{"compound": "InGaSSe", "space_group": "P6̄m2", "system": "uniaxial strain ∥ [0001]: -1%", "method": "PBE+D3(BJ)", "E(ε) − E(0) [meV per atom]": 0.361, "uniaxial stress (+ tensile, − compressive) [GPa]": -0.370}
{"compound": "Ho₄FeAs", "space_group": "P4/mcc", "method": "PBE", "lattice parameter a [Å]": 6.893, "unit cell dimension c [Å]": 6.141}
{"compound": "In2Ga2AlN5", "space_group": "C2221", "method": "PBE", "longest N–neighbour distance in the first coordination sphere [Å]": 2.162}
{"compound": "SnGe₂Se₃", "space_group": "Cm", "system": "strained +4.5% in shear between [001] and [010]", "method": "HSEsol", "calculated E_gap [eV]": 0.32}